First-principles data

GLLB-SC predicts that BeZnSeTe (P3m1) has a computed lowest direct bandgap of 2.366 eV. GFN1-xTB (tight binding) gives monoclinic Nb7Zr (P2/m, no. 10) (remark: doubtful: it relaxed to a cell whose proportions differ from the given one's by over 8%) a lowest q = 0 optical phonon frequency ν_opt (minus sign if imaginary) of 45.56 cm-1. r²SCAN predicts that hexagonal HfN2Zr (P-6m2, no. 187) ((10-10) biaxial strain, ε = +2.25%) has an electronic density of states near the Fermi level (within about 0.2 eV) of 0.271 states/eV per atom. PBEsol gives Y3Ga8 (Immm) a computed E_gap of 0.00 eV. PET-MAD-S 1.6 (machine-learned potential) gives rhombohedral C7Nb6Ta (R-3m, no. 166) (ε_[11-20] = +2%, uniaxial) a strain energy of 3.141 meV atom⁻¹ and a σ_uniaxial (tensile > 0) of 4.730 GPa. PBE gives trigonal SSeTeZn3 (P3m1, no. 156) (+3% biaxial strain in (11-20), no Poisson relaxation) a mean nearest-neighbour distance of 2.512 Å, a distance from selenium to the closest atom in its first coordination shell of 2.531 Å and a longest Se–X distance (X = first-shell neighbor) of 2.561 Å. PBEsol gives orthorhombic As3Ga2In (Imm2, no. 44) a V/N of 24.4 Å³/atom. PBEsol gives spinel Lu2MnS4 (ε_[110] = +0.5%, uniaxial) a theoretical density of 5.696 g/cm^3, a mean nearest-neighbour distance of 2.468 Å, a distance from sulfur to the closest atom in its first coordination shell of 2.395 Å, a longest S–X distance (X = first-shell neighbor) of 2.651 Å and a mean ε_trans of -0.165 %. Measurements on unstrained Lu2MnS4 (spinel, Fd-3m) find a density of 5.44 g/cm³.